First-principles data

Task: estimate the transition-state theory on ωB97M-V//r²SCAN+rVV10 result for the reaction Ru(chd)(CO)3 → Ru(chd)(CO)2* + CO (Ru(chd)(CO)3 = tricarbonyl(1,3-cyclohexadiene)ruthenium) at a full inhibitor layer of trimethoxy(propyl)silane (bound by Si(nPr)(OMe)3 + H* → SiC5H13O2* + CH4O; 2.8 per nm²), less one molecule per cell, on amorphous SiO2 with 4.1 OH per nm² (1.45 nm² cell, gas at 10 Pa) (remark: not checked against measurements; an unconfirmed saddle; one patch of a glass that a learned potential made; the separated products may be too high; the slab has a lower form; with estimated vibrations).
Answer: base-10 logarithm of the per-site net rate in s⁻¹ at 150 °C, assuming no competing reactions -10.5, base-10 logarithm of the per-site net rate in s⁻¹ at 250 °C, assuming no competing reactions -8.8 and base-10 logarithm of the per-site net rate in s⁻¹ at 350 °C, assuming no competing reactions -7.6

Q: What does r2SCAN give for an O atom (bonded to 3 In and 1 Ga; 4.00 Å from the defect) at interstitial H (charge -1; as H on metal; nearest metals Ga at 1.7 Å, Zn at 1.9 Å, Ga at 2.4 Å, Ga at 2.6 Å and Ga at 3.2 Å) in amorphous InGaZnO4 (cooled at 3 K/ps) (remark: such values missed their lab check; a learned potential made the glass; usually not the lowest form at this charge)?
A: The ¹⁷O quadrupolar coupling constant C_Q is -2.66 MHz and the EFG asymmetry parameter η is 0.15.

Q: What does r²SCAN+rVV10 give for SiMe3Cl adsorbed on bare monoclinic HfO2(001) (coverage 0.95 per nm², reacted: split into SiC3H9 (on O) and Cl (on Hf), 1 Si-Cl bond opened) (remark: not checked against measurements; the surface is metastable, as it has a lower form; other products may be lower)?
A: The ΔE_ads, reactive, from the gas phase (exothermic < 0) is -3.11 eV.